First-principles data

Within HSE06, CuZnAl2GeSi2BN8 in Pc is found to have a calculated minimum direct band gap of 3.92 eV and a volumetric mass density of 4.66 g/cm^3.